Simulation summary

Rb₂SiGeH₆ in #6 by HSE06 (remark: doubtful: two programs disagree under PBEsol) => b-axis length 5.620 Å, mean interatomic distance between germanium and its 3 nearest neighbouring atoms 1.607 Å